Calculated properties

Within r²SCAN, a neutral C vacancy (next to 3 Hf and 3 Zr) in HfZr2C2N (space group P3m1) (24-atom cell, from the pure elements) is found to have a formation energy of 2.24 eV.
Within rev-vdW-DF2, a neutral H interstitial in NbV2 (space group Fd-3m) (24-atom cell, Nb-rich) (remark: doubtful: it includes the strain energy of another functional's geometry) is found to have a formation energy of -0.57 eV.
Within r2SCAN+rVV10, a neutral vacant Si site in Ni₃Si (space group I4/mmm) (supercell size: 32 atoms, chemical potential limit: Ni-rich) (remark: doubtful: it includes the strain energy of another functional's geometry) is found to have a formation energy of 1.74 eV.
Within r²SCAN, a neutral vacant Te site (site 4 of 5) in Ge₆STe₅ (space group Pm) (supercell size: 24 atoms, reference: pure elements) (remark: doubtful) is found to have a formation energy of 1.67 eV.
A neutral vacant vanadium site (next to 4 Al, 2 Co and 8 V) in V₂CoAl (space group I4/mmm) (supercell size: 32 atoms, reference: pure elements) was studied in LDA (remark: doubtful: it includes the strain energy of another functional's geometry), where its formation energy equals 2.78 eV.
Within r²SCAN, a neutral Pd vacancy (next to 2 Mg, 4 Mn and 6 Pd) in MgMn2Pd5 (space group I4/mmm) (32-atom cell, from the pure elements) is found to have a formation energy of 1.74 eV.
Within r2SCAN+D3(BJ), neutral antisite Sn on the S sublattice (next to 1 Pt and 2 Sn) in SnPtS₂Te₂ (space group Pm) (supercell size: 24 atoms, reference: pure elements) is found to have a formation energy of 1.13 eV.
Within PET-OMAD-S (machine-learned potential), neutral antisite Al on the Pt sublattice (12-fold site) in Pt₂PdAl (space group Fmmm) (supercell size: 32 atoms, reference: pure elements) (remark: doubtful) is found to have a formation energy of -1.37 eV.
Within MACE-MPA-0+D3(BJ) (machine-learned potential), the neutral H interstitial in monoclinic LaPO₄ (supercell size: 24 atoms, reference: pure elements) is found to have a formation energy of 0.90 eV.
A neutral N vacancy (next to 2 Hf, 2 Nb and 2 Zr) in Hf2ZrNbN4 (space group P4/mmm) (32-atom cell, from the pure elements) was studied in OFR2 (remark: doubtful: it includes the strain energy of another functional's geometry), where its formation energy equals 2.60 eV.
Within N12, a neutral Sn vacancy in Sr3RhIn3Sn2 (space group P31m) (27-atom cell, from the pure elements) (remark: doubtful: it includes the strain energy of another functional's geometry) is found to have a formation energy of 1.05 eV.
Within optB88-vdW, a neutral vacant Ta site in Ti₃TaC (space group C2/m) (supercell size: 30 atoms, reference: pure elements) (remark: doubtful: it includes the strain energy of another functional's geometry) is found to have a formation energy of 2.36 eV.
A neutral native Cs interstitial in CsPdO₆I (space group P312) (supercell size: 27 atoms, reference: pure elements) was studied in r²SCAN, where its formation energy equals -1.61 eV.
Within r²SCAN, a neutral Ar interstitial in Ca3TaN3 (space group Cmcm) (28-atom cell, from the pure elements) is found to have a formation energy of 4.59 eV.
A neutral native Ga interstitial in Ca₂Zn₇Ga (space group P4̄m2) (supercell size: 30 atoms, reference: pure elements) was studied in HSE (remark: doubtful: it includes the strain energy of another functional's geometry), where its formation energy equals 1.64 eV.
Within r²SCAN, a neutral vacant C site (site 1 of 2) in Ti₅Ru₂C₃ (space group R3̄m) (supercell size: 40 atoms, reference: pure elements) is found to have a formation energy of 1.87 eV.